Computed values

When Al2PSb (R3m) (-2.4% biaxial strain in the (11-20) plane) is calculated with DFT (PBEsol), the strain perpendicular to the (11-20) plane is 1.745 %. We ran DFT (PBEsol) on ordered Sn0.5Si0.5O2 (Cmmm) (under biaxial strain of -1% in the (001) plane) and found that its frequency of the lowest Γ-point optical mode (negative values denote imaginary frequencies) is 127.0 1/cm. When CaSe2 (I4/mmm) (+3% uniaxial strain along [001]) is calculated with r²SCAN+rVV10 (remark: without LO-TO splitting), the highest Γ-point phonon frequency is 265 1/cm. We ran SCAN on B2 MnAu (Pm-3m) and found that its net magnetization is 0.00 μB/atom. We ran DFT (PBE) on Be3HgS2Te2 (R3m) and found that its ΔEf is -0.39 eV per atom. When ScBN2 (R32) is calculated with DFT-LDA, the calculated bandgap energy is 0.00 eV. We ran PBE+D4 on Cu2AuI3 (P3m1) ([11-20] axis strained uniaxially by +1.2%) and found that its calculated lowest direct band-gap energy E_dir is 0.453 eV. When In5GaAs6 (P-4m2) is calculated with r2SCAN meta-GGA, the ΔEf is -0.39 eV per atom.